| Compound | Symmetry | Theory | Mean linear thermal expansion at 300 K by PBEsol [10⁻⁶/K] | Mean linear thermal expansion from 300 to 1000 K by PBEsol [10⁻⁶/K] | Mean Grüneisen parameter at 300 K by PBEsol | Thermal pressure coefficient at 300 K by PBEsol [MPa/K] |
|---|---|---|---|---|---|---|
| SmZn2Ge2 | I4/mmm | PBEsol, quasi-harmonic to first order | 17.2 | 17.7 | 1.98 | 4.31 |